Crystal; Symmetry; Theory; Remark; Incompressibility [GPa]
orthorhombic GaAl₂P₂As; Imm2; PBEsol; -; 81
monoclinic ordered Mg₀.₂₅Cd₀.₂₅Zn₀.₅S; Cm; MACE-MPA-0 (machine-learned potential); -; 61
ZrHf2N4; R3m; PBEsol; -; 224
cubic Sc₃BBi; Pm3̄m; PBEsol; doubtful: differences from other cells or methods may come from unequal k-meshes, smearings or other settings; 85
Li2TeO3; Cc; MACE-MPA-0 (machine-learned potential); -; 49
trigonal ordered Sc₀.₅In₀.₅N; P3̄m1; PET-MAD-S 1.6 (machine-learned potential); -; 195
Li3Bi; P63/mmc; LDA; -; 29
tetragonal NaCuHfN₂; P4̄m2; PBEsol; -; 75
trigonal W₇CrN₈; P3m1; SevenNet-l3i5 (machine-learned potential); -; 214
chalcopyrite ZnGeAs2; I-42d; PBEsol; -; 68
BaSnHfZrO6; R3m; MACE-MPA-0 (machine-learned potential); -; 130
InGa3Te4; P3m1; PET-MAD-S 1.6+D3(BJ) (machine-learned potential); -; 25